Crystal & Space group & Theory & Volume [Å³ per atom] \\
\hline
Ni2AsBi & P-6m2, #187 & PET-OMat-S (machine-learned potential) & 17.1 \\